DFT results

formula & space group & method & result \\
\hline
orthorhombic Mn2Sr2O4Se & Pnma, #62 & r²SCAN & c-axis hole mass mh,c 0.34 m₀; hole effective mass along the a axis 2.0 m₀ \\
tetragonal sodium gallium aluminum sulfide Na2GaAlS4 & I-4, #82 & r²SCAN & mh (∥ ab) 1.5 m₀; c-axis hole mass mh,c 0.64 m₀ \\
tetragonal Zr6Ba2BCl17 & I4/m, #87 & r²SCAN+rVV10 & mh (∥ ab) 36 m₀; c-axis hole mass mh,c 0.90 m₀ \\
monoclinic mercury cadmium sulfide HgCdS2 & P21/m, #11 & r²SCAN+rVV10 & effective hole mass parallel to b 0.17 m₀; hole effective mass at 6 degrees from the direction perpendicular to the bc plane 0.79 m₀; mh* (6° from c) 9.9 m₀ \\
Tb4OsBr4 & C2/c & r²SCAN+rVV10 & c-axis hole mass mh,c 0.67 m₀; hole effective mass along the a axis 38 m₀; effective hole mass parallel to b 43 m₀ \\
trigonal rubidium magnesium indium bromide RbMgInBr6 & P-31c, #163 & r²SCAN+rVV10 & mh (∥ ab) 3.0 m₀; c-axis hole mass mh,c 24 m₀ \\
orthorhombic indium iridium sulfide InIrS & Pmn21, #31 & r²SCAN & c-axis hole mass mh,c 0.59 m₀; effective hole mass parallel to b 0.68 m₀; hole effective mass along the a axis 5.6 m₀ \\
orthorhombic SrSO4 & Pnma, #62 & r²SCAN & c-axis hole mass mh,c 2.1 m₀; hole effective mass along the a axis 27 m₀; effective hole mass parallel to b 28 m₀ \\
monoclinic rubidium lanthanum promethium selenide Rb2LaPmSe4 & P2/m, #10 & r²SCAN+rVV10 & hole effective mass along the a axis 0.66 m₀; effective hole mass parallel to b 0.68 m₀; hole effective mass mh* normal to the (001) plane 3.3 m₀ \\
BaAg2GaF8 & P-1 & r²SCAN & hole effective mass along a direction 28° from [101] 7.1 m₀; hole effective mass along a direction 4° from [10−1] 19 m₀; mh* (13° from b*) 25 m₀ \\
orthorhombic vanadium oxide V2O5 & Cmcm, #63 & r²SCAN+rVV10 & c-axis hole mass mh,c 3.1 m₀; hole effective mass along the a axis 4.7 m₀; effective hole mass parallel to b 28 m₀ \\
trigonal potassium thallium cadmium chloride KTlCdCl6 & P312, #149 & r²SCAN+rVV10 & mh (∥ ab) 5.8 m₀; c-axis hole mass mh,c 31 m₀ \\